{"compound": "cubic Ni7Cu", "space_group": "No. 225", "method": "DFT-r2SCAN", "unscreened Drude plasma energy [eV]": 6.71, "lowest volume plasmon energy Ep [eV]": 5.00, "negative of the ratio of the real to the imaginary part of the permittivity at 633 nm": 0.62, "solar absorptance of an opaque sample [%]": 27, "visible light transmission (VLT) through a 10 nm film [%]": 21, "average interband contribution to Im(ε) in the 800–2500 nm range": 32}
{"compound": "orthorhombic CaPd5Sb2", "space_group": "No. 71", "method": "DFT-r2SCAN", "unscreened Drude plasma energy [eV]": 3.77, "minimum unscreened plasma energy over polarizations [eV]": 3.33, "lowest volume plasmon energy Ep [eV]": 13.07, "negative of the ratio of the real to the imaginary part of the permittivity at 633 nm": 0.37, "solar absorptance of an opaque sample [%]": 40, "visible light transmission (VLT) through a 10 nm film [%]": 34}
{"compound": "orthorhombic ScHfSi2", "space_group": "No. 38", "method": "DFT-r2SCAN", "unscreened Drude plasma energy [eV]": 3.58, "minimum unscreened plasma energy over polarizations [eV]": 2.78, "lowest volume plasmon energy Ep [eV]": 17.67, "solar absorptance of an opaque sample [%]": 49, "visible light transmission (VLT) through a 10 nm film [%]": 28, "bandwidth of hyperbolic dispersion [eV]": 0.00}
{"compound": "tetragonal Hf4NbZn3", "space_group": "No. 123", "method": "DFT-r2SCAN", "unscreened Drude plasma energy [eV]": 3.83, "minimum unscreened plasma energy over polarizations [eV]": 2.08, "lowest volume plasmon energy Ep [eV]": 16.71, "solar absorptance of an opaque sample [%]": 44, "visible light transmission (VLT) through a 10 nm film [%]": 21, "bandwidth of hyperbolic dispersion [eV]": 0.00}
{"compound": "Y2Ir2ZnAl", "space_group": "Ibam", "method": "DFT-r2SCAN", "unscreened Drude plasma energy [eV]": 3.88, "minimum unscreened plasma energy over polarizations [eV]": 2.72, "lowest volume plasmon energy Ep [eV]": 14.77, "negative of the ratio of the real to the imaginary part of the permittivity at 633 nm": 0.29, "solar absorptance of an opaque sample [%]": 40, "visible light transmission (VLT) through a 10 nm film [%]": 26}
{"compound": "hexagonal Sc4ZnGeC2", "space_group": "No. 187", "method": "DFT-r2SCAN", "unscreened Drude plasma energy [eV]": 3.87, "minimum unscreened plasma energy over polarizations [eV]": 0.70, "lowest volume plasmon energy Ep [eV]": 13.09, "negative of the ratio of the real to the imaginary part of the permittivity at 633 nm": 0.03, "solar absorptance of an opaque sample [%]": 48, "visible light transmission (VLT) through a 10 nm film [%]": 32}
{"compound": "cubic Ti7SiN8", "space_group": "No. 225", "method": "DFT-r2SCAN", "unscreened Drude plasma energy [eV]": 5.37, "lowest volume plasmon energy Ep [eV]": 13.72, "negative of the ratio of the real to the imaginary part of the permittivity at 633 nm": 1.5, "solar absorptance of an opaque sample [%]": 30, "visible light transmission (VLT) through a 10 nm film [%]": 55, "average interband contribution to Im(ε) in the 800–2500 nm range": 28}
{"compound": "monoclinic SrCu3Si2", "space_group": "No. 12", "method": "DFT-r2SCAN", "unscreened Drude plasma energy [eV]": 4.60, "minimum unscreened plasma energy over polarizations [eV]": 3.32, "lowest volume plasmon energy Ep [eV]": 14.57, "negative of the ratio of the real to the imaginary part of the permittivity at 633 nm": 0.37, "solar absorptance of an opaque sample [%]": 41, "visible light transmission (VLT) through a 10 nm film [%]": 38}
{"compound": "orthorhombic HfZr2NiIr2Al3", "space_group": "No. 38", "method": "DFT-r2SCAN", "unscreened Drude plasma energy [eV]": 3.67, "minimum unscreened plasma energy over polarizations [eV]": 1.80, "lowest volume plasmon energy Ep [eV]": 16.94, "solar absorptance of an opaque sample [%]": 43, "visible light transmission (VLT) through a 10 nm film [%]": 18, "bandwidth of hyperbolic dispersion [eV]": 0.00}
{"compound": "orthorhombic BaSrAuSi3", "space_group": "No. 69", "method": "DFT-r2SCAN", "unscreened Drude plasma energy [eV]": 1.62, "minimum unscreened plasma energy over polarizations [eV]": 1.25, "lowest volume plasmon energy Ep [eV]": 11.92, "solar absorptance of an opaque sample [%]": 59, "visible light transmission (VLT) through a 10 nm film [%]": 29, "bandwidth of hyperbolic dispersion [eV]": 0.00}
{"compound": "orthorhombic Mg3Au4Zn4", "space_group": "No. 71", "method": "DFT-r2SCAN", "unscreened Drude plasma energy [eV]": 6.42, "minimum unscreened plasma energy over polarizations [eV]": 5.93, "lowest volume plasmon energy Ep [eV]": 9.33, "negative of the ratio of the real to the imaginary part of the permittivity at 633 nm": 1.5, "solar absorptance of an opaque sample [%]": 18, "visible light transmission (VLT) through a 10 nm film [%]": 23}
{"compound": "cubic Zr2Rh6C", "space_group": "No. 225", "method": "DFT-r2SCAN", "unscreened Drude plasma energy [eV]": 4.19, "lowest volume plasmon energy Ep [eV]": 9.91, "solar absorptance of an opaque sample [%]": 46, "visible light transmission (VLT) through a 10 nm film [%]": 20, "average interband contribution to Im(ε) in the 800–2500 nm range": 24}
{"compound": "orthorhombic Hf2TiB2", "space_group": "No. 71", "method": "DFT-r2SCAN", "unscreened Drude plasma energy [eV]": 2.97, "minimum unscreened plasma energy over polarizations [eV]": 2.51, "lowest volume plasmon energy Ep [eV]": 19.55, "solar absorptance of an opaque sample [%]": 45, "visible light transmission (VLT) through a 10 nm film [%]": 22, "bandwidth of hyperbolic dispersion [eV]": 0.00}
{"compound": "tetragonal Cr3N2", "space_group": "No. 139", "method": "DFT-r2SCAN", "unscreened Drude plasma energy [eV]": 2.19, "minimum unscreened plasma energy over polarizations [eV]": 1.44, "lowest volume plasmon energy Ep [eV]": 11.65, "solar absorptance of an opaque sample [%]": 51, "visible light transmission (VLT) through a 10 nm film [%]": 25, "bandwidth of hyperbolic dispersion [eV]": 0.00}
{"compound": "orthorhombic Y4PtAu3", "space_group": "No. 25", "method": "DFT-r2SCAN", "unscreened Drude plasma energy [eV]": 3.91, "minimum unscreened plasma energy over polarizations [eV]": 3.08, "lowest volume plasmon energy Ep [eV]": 12.32, "negative of the ratio of the real to the imaginary part of the permittivity at 633 nm": 0.66, "solar absorptance of an opaque sample [%]": 38, "visible light transmission (VLT) through a 10 nm film [%]": 40}
{"compound": "ScAgIn2", "space_group": "P4/mmm", "method": "DFT-r2SCAN", "unscreened Drude plasma energy [eV]": 5.75, "minimum unscreened plasma energy over polarizations [eV]": 5.48, "lowest volume plasmon energy Ep [eV]": 11.80, "negative of the ratio of the real to the imaginary part of the permittivity at 633 nm": 0.13, "solar absorptance of an opaque sample [%]": 39, "visible light transmission (VLT) through a 10 nm film [%]": 24}